Simulation summary

SevenNet-l3i5 (machine-learned potential) run on Hf2V2S4Te3Se, 2D sheet finished: mixing energy relative to isostructural HfVS2Te2 and HfVS2Se2 sheets = -5.463 meV per atom